First-principles data

compound & space group & system & experiment & functional & remark & result \\
\hline
Y₂PTe & P6₃/mmc & - & - & HSE06 & - & density of states within about 0.2 eV of the Fermi level 0.383 states/eV per atom \\
YRuAl₁₁ & P-1 & neutral Al-site vacancy (V_Al) (next to 8 Al and 2 Ru), supercell of 26 atoms & - & HISS & - & density of states within about 0.4 eV of the Fermi level 0.317 states/eV per atom \\
Pb₃Zr₂TiO₉ & Amm2 & neutral Zr-site vacancy (V_Zr), supercell size: 30 atoms, reference: pure elements & - & TPSS & doubtful: it includes the strain energy of another functional's geometry & formation energy 13.49 eV \\
Y₂Sc₄Ge₃O₂ & I4/mmm & neutral Ge-site vacancy (V_Ge) (9-fold site), supercell size: 33 atoms, reference: pure elements & - & SevenNet-l3i5 (machine-learned potential) & - & formation energy 2.40 eV \\
In₃Al₅P₆As₂ & Pm & Hf substituting for In (Hf_In) (site 2 of 3), 1 out of 6 & - & r²SCAN & - & substitution energy 0.42 eV \\
vanadium dioxide (VO₂) & I4/m & (1 0 0) surface plane, 15.0 Å thick layer & VO2 (P21/c): work function 4.81 eV & SOGGA & - & work function 5.54 eV \\
Au₂InSn & - & (100)-oriented slab, approximately 8 Å in thickness, {11-20}-oriented in the parent hexagonal frame, bismuth in place of the outermost indium & - & rVV10 & - & density of states within about 0.2 eV of the Fermi level 0.403 states/eV per atom \\
BaScAsO₅ & C2/c & - & - & HSE06 & - & theoretical widest gap near the Fermi level 4.854 eV; theoretical gap between filled and empty levels 4.854 eV \\